[GGA-PBE] TiMo3CN3 [P3m1], F substituting for C (next to 3 Mo and 3 Ti), 25% F: density of states N(E) averaged over approximately EF ± 0.4 eV = 0.480 states/eV per atom
[SCAN] IrGa3 [P42/mnm], Mn substituting for Ir, 25% Mn: density of states N(E) averaged over approximately EF ± 0.4 eV = 0.257 states/eV per atom
[GGA-PBEsol] In2PSb [R3m], S-on-P substitution (S_P), with 14.3% sulfur: density of states N(E) averaged over approximately EF ± 0.4 eV = 0.114 states/eV per atom
[GGA-PBEsol] HfZrN [Pmn2_1], C-on-N substitution (C_N), with 25% carbon: density of states N(E) averaged over approximately EF ± 0.4 eV = 0.497 states/eV per atom